Calculated properties

When the reaction Ru(dmbd)(CO)3 → Ru(dmbd)(CO)2* + CO* (Ru(dmbd)(CO)3 = tricarbonyl(2,3-dimethylbutadiene)ruthenium) at a full inhibitor layer of butanal (bound by butanal → C4H7O* + ½ H2; 3.8 per nm²), less one molecule per cell, on clean Ru(0001) surface (in-plane cell area 1.57 nm²) is calculated with rev-vdW-DF2//r²SCAN+rVV10 (remark: not checked against measurements; a higher saddle may lie on the way; an unconfirmed saddle; the inhibitors move aside, over an unknown barrier), the transition-state energy (relative to the separated reactants) is -2.39 eV.
We ran DD-PBE0 on HSE06 geometries on the F-Au pair (F_i–Au_Si) in Si (charge -1, spin 1/2, about Cs symmetry, nucleus: Si with 3 Si at 2.31 to 2.33 Å and 1 Au at 2.34 Å, 4.03 Å from the atom with the most spin, mean of 2 alike) (remark: sensitive to the k-mesh; the isotropic part lacks core polarization) and found that its isotropic ²⁹Si hyperfine coupling a is -4.71 MHz and its axial ²⁹Si hyperfine coupling b (A∥ = a + 2b) is -5.75 MHz.
We ran PBEsol ΔSCF on r²SCAN+rVV10 geometries on a Mo atom (in C8H25MoN4; bonded to 4 N, and to 2 O of the surface) of reacted Mo(NMe2)4 (turned into C8H25MoN4 (with H from the slab, on O)) on a-SiO2 with OH coverage of 4.1 nm⁻² (adsorbed at a surface density of 0.69 × 10¹⁴ per cm²) (remark: not checked against measurements; one small patch, and a learned potential made the glass; the surface is metastable, as it has a lower form; other products may be lower; less sure for a transition metal in a compound) and found that its core-level Mo 3d5/2 binding-energy shift (relative to Mo bonded to 4 N in gaseous Mo(NMe2)4) is 0.27 eV.
We ran r²SCAN+rVV10 on Rh3 cluster adsorbed on monolayer WS2 (most stable 3D or vertical isomer) and found that its shortest Rh-Rh distance within the cluster is 2.50 Å, its shortest distance to a surface S atom is 2.15 Å, its net Bader charge on the cluster is 0.33 e, its net Hirshfeld spin moment on the cluster is 2.7 μB and its adhesion energy against the free cluster frozen in this shape (positive if bound) is 4.01 eV.